Simulation summary

| Crystal | Space group | System | Theory | Remark | Result |
|---|---|---|---|---|---|
| zirconium mononitride | Fm-3m | Ni diffusion via vacancies, substituting for Zr, as a complex with a vacant Zr site | PBEsol on r2SCAN geometries | not checked against measurements | binding energy of the solute–vacancy pair (positive values mean binding) 0.02 eV |
| pseudomorphic Cu overlayer on Rh(111) at 1 ML coverage | - | - | DFT (PBEsol) | the added element's arrangement is assumed | WF 4.9 eV |
| HF on aminated monoclinic-phase HfO2(001), 3.8 μ₂-NH2 and 3.8 μ₂-OH per nm² | - | adsorbed without dissociation, 0.95/nm² | r2SCAN+rVV10 | not checked against measurements; the surface is metastable, as it has a lower form; at best metastable, as a reacted form is lower in r2SCAN+rVV10 | adsorption energy E_ads (negative = exothermic) -0.49 eV |
| reaction Al(N(CH3)2)2(acac)* → Al(N(CH3)2)(acac)* + N(CH3)2* on Al-terminated θ-CuAl2(001) | - | acac: acetylacetonate | optB88-vdW//rev-vdW-DF2 | the same calculation in rev-vdW-DF2 missed its lab check | activation barrier relative to the adsorbed reactant 1.12 eV; transition-state level on the energy profile, with the gas-phase reactant as zero -1.81 eV |